Q: What does r2SCAN give for carbon on the boron site in primitive tetragonal B4Rh4Y (1 out of 16)?
A: The DOS within ~0.4 eV of E_F is 0.376 states/eV per atom.

As measured, OSr (Fm-3m) has an electron affinity of 1 eV.
Task: estimate the PBEsol result for the OSr (10-11) surface (P6_3/mmc) (11.9 Å slab).
Answer: electron affinity χ 2.65 eV

Q: What does r2SCAN give for a (001)-oriented film of CrIr2 (~8 Å thick ({0001} of the parent hexagonal lattice), outermost Ir replaced by Au) (remark: doubtful)?
A: The WF is 5.06 eV.

Q: What does HSE06 give for a neutral indium-on-tin antisite defect in B2In3Rh6Sn2 (P-62m) (supercell size: 26 atoms)?
A: The DOS within ~0.4 eV of E_F is 0.292 states/eV per atom.